First-principles data

1. IGZO (InGaZnO4) (space group P2/m), H_i–N_O, cation-ordered supercell, global-minimum configuration found per charge state: DFT-HSE06 (remark: not checked against measurements) lowest principal elastic dipole moment at charge 0 (positive sign: defect expands the lattice) 3.4 eV, intermediate principal elastic dipole component, charge 0 (sign convention: positive = expansive) 4.0 eV, maximum eigenvalue of the elastic dipole tensor Pij for q = 0 (positive = expansive) 6.6 eV
2. dehydrated a-SiO2 surface carrying free OH groups (1.4 per nm²) alongside strained, exposed Si atoms, O atom (in CH3O3S; bonded to S; one of 2 alike) of reacted MeSO3H (split into CH3O3S (on Si) and H (on O)), surface concentration Γ = 0.69 nm⁻²: PBEsol ΔSCF on r2SCAN+rVV10 geometries (remark: its lab check passed, but had no case like this; one small patch, and a learned potential made the glass; the surface is metastable, as it has a lower form; other products may be lower) O 1s core-electron binding energy (CEBE) from the adsorbate-free substrate's vacuum level on a scale anchored to one measured line 538.33 eV, ΔEB(O 1s) relative to the substrate line 0.15 eV